Formula  Symmetry  System  Functional  Remark  Result
InGaZnO4 in the amorphous phase  -  O atom (bonded to 1 In and 2 Zn; to 1 In and 3 Zn without the defect; 2.36 Å from the defect) at an O vacancy (charge +2; the missing O was bonded to 1 Ga and 3 Zn; nearest metals Zn at 2.1 Å, Zn at 2.1 Å, Ga at 2.1 Å, Zn at 2.3 Å and Ga at 3.1 Å)  LAK on r²SCAN geometries  such values missed their lab check; a learned potential made the glass  electric quadrupole coupling constant C_Q of the O-17 nucleus 2.81 MHz
α-quartz SiO2  P3221  Os on Si's site, net spin 3 μB at charge -1 and 2 μB at charge -2, in a metastable form at charge -2  HSE  such values missed their lab check  free-to-bound emission linewidth at 0 K (hole capture in charge state -2) 0.60 eV